According to HSE06, a lanthanum atom occupying an aluminum lattice site in α-Al$_{2}$O$_{3}$ (lowest-energy structure taken separately for each charge) (remark: the supercell may bias an open shell's anisotropy; not checked against measurements) has an ε(+2/+1) − E$_{VBM}$ at ΔV/V = -1.5% (hydrostatic) of 0.326 eV, an ε(+2/+1) − E$_{VBM}$ at ΔV/V = +1.5% (hydrostatic) of 0.399 eV, a defect level E(+2/+1) − E$_{v}$, (001) biaxial strain of -2% of 0.350 eV, a defect level E(+2/+1) − E$_{v}$, (001) biaxial strain of +2% of 0.203 eV, a CTL (+2/+1) from the valence band edge at -1% strain, [100] uniaxial loading, most favourable orientation of 0.368 eV and a CTL (+2/+1) from the valence band edge at +1% strain, [100] uniaxial loading, most favourable orientation of 0.320 eV.